Computed values

## indium tantalum selenide InTaSe₂ in P6₃/mmc, #194
r2SCAN+rVV10 results
net magnetic moment: 0.00 μB per atom

## silver subfluoride (Ag₂F) in P3̄m1, #164
r2SCAN+rVV10 results
net magnetic moment: 0.00 μB per atom

## Ge₂N₂O in Cmc2₁, #36
r2SCAN+rVV10 results
net magnetic moment: 0.00 μB per atom

## B₂Na₃O₆Sc in P3̄, #147
r2SCAN meta-GGA results
net magnetic moment: 0.00 μB per atom

## potassium platinum hydride K₂PtH₆ in Fm3̄m, #225
vdW-DF3-opt2 results
net magnetic moment: 0.00 μB per atom

## potassium iridium oxide KIrO₃ in Pm3̄m, #221
r2SCAN meta-GGA results
net magnetic moment: 0.38 μB per atom

## Al₅GeSb₄ in I4̄, #82
r2SCAN+rVV10 results
net magnetic moment: 0.00 μB per atom

## AcCuBi₂ intermetallic in P4/nmm, #129
r2SCAN+rVV10 results
net magnetic moment: 0.00 μB per atom

## γ-CuI in F4̄3m, #216
r2SCAN meta-GGA results
net magnetic moment: 0.00 μB per atom

## LuScRu2 in Fm-3m
r2SCAN meta-GGA results
net magnetic moment: 0.00 μB per atom

## Bi₂Cl₂O₃Zn in Pnma, #62
r2SCAN+D4 results
net magnetic moment: 0.00 μB per atom

## BCeKO₆Te in R3, #146
r2SCAN+rVV10 results
net magnetic moment: 0.00 μB per atom

## cesium lithium zirconium sulfide CsLiZrS₃ in Cmcm, #63
r2SCAN meta-GGA results
net magnetic moment: 0.00 μB per atom

## tantalum fluoride TaF₅ in C2/m, #12
HSE06 hybrid DFT results
net magnetic moment: 0.00 μB per atom

## triclinic CuO₄W in P1̄, #2
r2SCAN meta-GGA results
net magnetic moment: 0.00 μB per atom

## Cs₂LiPS₄ in Fddd, #70
r2SCAN meta-GGA results
net magnetic moment: 0.00 μB per atom